ordered In₀.₂₅Al₀.₅Ga₀.₂₅As₀.₅P₀.₅ in No. 25 was studied in WC, where its mixing energy relative to InGa₃As₂P₂ and InAl₃As₂P₂ in the Pmm2 structure equals 0.225 meV/atom. MgTi₂C in No. 166 was studied in r²SCAN+D3(BJ), where its density of electronic states g(E) within roughly 0.2 eV on either side of the Fermi level equals 0.521 states/eV per atom and its Fermi velocity averaged over the Fermi surface equals 2.913 10⁵ m/s. A Pb substitutional on As (Pb_As) in La₂AsTe in No. 166 (Pb doping level: 25%) was studied in PBEsol, where its density of electronic states g(E) within roughly 0.4 eV on either side of the Fermi level equals 0.412 states/eV per atom. The (0001) surface of Sc4Co2Au in R-3m (7.1 Å film) was studied in LDA, where its density of electronic states g(E) within roughly 0.2 eV on either side of the Fermi level equals 0.912 states/eV per atom. Cr substituting for Si in fluorite-type CoSi2 in Fm-3m (1 in 16) was studied in HSE03, where its density of electronic states g(E) within roughly 0.4 eV on either side of the Fermi level equals 0.294 states/eV per atom. Within HSE06, P substituting for O in LuSb2O4Cl in P4/mmm (1 in 16) (remark: doubtful: the cells may differ in a second way, such as a distortion that only some of them made, so their differences needn't come from the stated change) is found to have a calculated maximum bandgap in the neighbourhood of the Fermi energy of 1.487 eV and a calculated energy gap between occupied and unoccupied states of 1.487 eV. Within HSE06, the (100) surface of Sc2S2Se in Immm (14.9 Å film) is found to have an IP of 5.67 eV. An As substitutional on Hg (As_Hg) in zincblende mercury telluride (1-in-16 replacement) was studied in LDA, where its calculated energy gap between occupied and unoccupied states equals 0.000 eV.